At the MS0 level, Sr2Sb2Te(101) in I4/mmm, #139 (d_slab = 8.3 Å) shows an ionization potential (IP) of 2.80 eV.

According to HSE06+D3, a two-dimensional structure of LiTlCl4 in C2/m, #12 (layer count 2) has an E_vac − E_CBM of 5.38 eV.

According to HSE06 hybrid DFT, CaSc2Pd2(100) in P4/mbm, #127 (d_slab = 11.7 Å) (remark: doubtful) has a near-Fermi-level density of states (DOS, window half-width ≈ 0.2 eV) of 0.628 states/eV per atom.

At the DFT (PBEsol) level, a Bi-on-Si substitution (Bi_Si) in L21 ZrFe2Si (1 in every 8 substituted) (remark: doubtful) shows a total magnetization of the cell of 0.252 μB and a maximum site-projected spin moment of 0.027 μB.